Simulation summary

r2SCAN+rVV10 with HSE06 band edges run on monoclinic HfO₂ (111) grown on monoclinic TaON (111), lattice match 3 finished: valence band offset ΔE_v (positive if lower in TaON) = -1.10 eV, conduction band offset ΔE_c (positive if lower in TaON) = 1.49 eV
r²SCAN run on V₈Nb₃TiB₈C₄ [Cmmm, #65] finished: calculated density = 6.13 g/cm3, cohesive energy = 6.71 eV per atom, DOS at E_F = 0.495 per eV per atom
r2SCAN+rVV10 with HSE06 band edges run on cubic AlSb (110) grown on cubic YNiSb (110) finished: valence band offset ΔE_v (positive if lower in YNiSb) = -0.827 eV, conduction band offset ΔE_c (positive if lower in YNiSb) = 0.326 eV
r2SCAN+rVV10 with HSE06 band edges run on cubic ScSb (100) on a cubic CaO (100) substrate (remark: this method failed a lab check: a barrier's change between two metals on one substrate) finished: Schottky barrier Φ_n = 2.00 eV, Schottky barrier Φ_p = 3.31 eV
r2SCAN+rVV10 run on P4/mmm TiAlN2(001) [rock salt (100)] on Fm-3m LiF(100), fit 2 finished: closest atomic contact across the interface = 2.79 Å, dipole potential step across the interface = 0.447 eV
r2SCAN+rVV10 with HSE06 band edges run on orthorhombic SnS (100) grown on tetragonal MgSiAs₂ (100) finished: valence band offset ΔE_v (positive if lower in MgSiAs₂) = -0.476 eV, conduction band offset ΔE_c (positive if lower in MgSiAs₂) = -1.00 eV
r²SCAN run on La2ScAlO6 [I4/m] finished: misfit strain for the best symmetry-preserving match to Si(001) = 1.4 %, MCIA on the silicon (001) substrate for mismatch up to 2% = 30 Å², in-plane strain for the best simple symmetry-conserving match to the silicon (001) substrate = 1.4 %, lattice mismatch strain with Si(001) at the best simple match = 1.4 %
r²SCAN run on NaMgZnAlS4 [I-4] finished: electronic dielectric permittivity ε_el (r2SCAN meta-GGA) = 4.13
r2SCAN+rVV10 run on cubic MgO (100) with a tetragonal CuAl₂ (101) overlayer, lattice match 2 finished: closest atomic contact across the interface = 1.91 Å, dipole potential step across the interface = 2.02 eV
r2SCAN+rVV10 with HSE06 band edges run on cubic MgAl₂O₄ (110) grown on orthorhombic SrHfO₃ (001) finished: valence band offset ΔE_v (positive if lower in SrHfO₃) = -0.290 eV, conduction band offset ΔE_c (positive if lower in SrHfO₃) = 1.24 eV
r2SCAN+rVV10 run on cubic TiN (100) with a cubic ScS (100) overlayer finished: work of separation = 1.03 J/m2, closest atomic contact across the interface = 2.22 Å, work function difference (ScS minus TiN) = -0.125 eV
HSE06+SOC run on GeSn (12.5% Sn)–SiSn (12.5% Sn) heterointerface, pseudomorphic on Si₀.₂₅Ge₀.₇₅(001) finished: conduction band offset ΔE_c (positive if lower in Ge₀.₈₇₅Sn₀.₁₂₅) = -0.336 eV, valence band offset ΔE_v (positive if lower in Si₀.₈₇₅Sn₀.₁₂₅) = 0.764 eV, computed band gap E_g of Si₀.₈₇₅Sn₀.₁₂₅ = 0.768 eV
HSE06+SOC run on SiGe (81.25% Ge)–Ge heterointerface, pseudomorphic on Si₀.₅Ge₀.₅(001) finished: conduction band offset ΔE_c (positive if lower in Si₀.₁₈₇₅Ge₀.₈₁₂₅) = 0.0649 eV, valence band offset ΔE_v (positive if lower in Ge) = -0.196 eV, computed band gap E_g of Si₀.₁₈₇₅Ge₀.₈₁₂₅ = 0.812 eV, computed band gap E_g of Ge = 0.681 eV
r2SCAN+rVV10 run on orthorhombic SiB₃ (110) with a tetragonal BaTiO₃ (110) overlayer finished: work of separation = 1.95 J/m2, closest atomic contact across the interface = 1.42 Å, dipole potential step across the interface = -1.56 eV
r²SCAN run on hexagonal HfB₂, partner: Cu(001) finished: adhesion work on the Cu(001) surface (r2SCAN meta-GGA) = 3.31 J/m2, W_ad/W_coh with Cu(001) (r2SCAN) = 0.95, specific interfacial energy in contact with copper (001) using the r2SCAN functional = 2.23 J/m2
r²SCAN run on Zr₃Te [I4̄, #82], (121) face finished: surface energy per unit area = 1.4 J/m2
r2SCAN+rVV10 with HSE06 band edges run on cubic BeTe (110) grown on monoclinic Nb₂O₅ (100) finished: valence band offset ΔE_v (positive if lower in Nb₂O₅) = 3.88 eV, conduction band offset ΔE_c (positive if lower in Nb₂O₅) = 2.15 eV
r2SCAN+rVV10 with HSE06 band edges run on cubic BaMoO₃ (100) on a cubic GaSb (100) substrate (remark: this method failed a lab check: a barrier's change between two metals on one substrate) finished: Schottky barrier Φ_n = 0.608 eV, Schottky barrier Φ_p = 0.00655 eV
r2SCAN+rVV10 run on Im-3m Mo(110) on Pm-3m LaAlO3(110) (remark: this method failed a lab check: work of separation) finished: work of separation = 1.95 J/m2
r2SCAN+rVV10 run on rhombohedral AgScO₂ (011̄2) with a cubic BaF₂ (110) overlayer finished: work of separation = 0.615 J/m2, closest atomic contact across the interface = 2.16 Å, dipole potential step across the interface = -1.90 eV
r2SCAN+rVV10 with HSE06 band edges run on P63/mmc Be(0001) on I-42m Cu2HgSiTe4(001) (remark: this method failed a lab check: a barrier's change between two metals on one substrate) finished: Schottky barrier Φ_n = 0.533 eV, Schottky barrier Φ_p = 0.160 eV
r2SCAN+rVV10 with HSE06 band edges run on orthorhombic W₂C (101) on a rhombohedral LaSb₅O₁₂ (101̄1) substrate (remark: this method failed a lab check: a barrier's change between two metals on one substrate) finished: Schottky barrier Φ_n = 1.49 eV, Schottky barrier Φ_p = 3.21 eV
r²SCAN run on Mn₂MgSr₂As₂O₂ [I4/mmm, #139] finished: magnetic moment per atom = 0.0 μB/atom
r2SCAN+rVV10 run on TeO₃ [Pnnm, #58] finished: calculated density = 6.25 g/cm3, cohesive energy = 3.73 eV per atom; vs experiment: TeO3 (α): density = 5.08 g/cm³